Computed values

cyclo-CCHCH$_2$CHCHCH_ads at the Co(0001) surface
functional: rev-vdW-DF2
shortest C-Co distance (adsorbate C, surface Co): 1.95 Å
largest C-C bond length inside the adsorbate: 1.52 Å

CH$_2$C adsorbed on the Al/Co-terminated CoAl(110) surface
functional: rev-vdW-DF2
shortest C-Co distance (adsorbate C, surface Co): 1.77 Å
shortest C-Al distance (adsorbate C, surface Al): 2.42 Å
carbon–carbon bond length in the adsorbate: 1.39 Å
C–H bond length in the adsorbate: 1.10 Å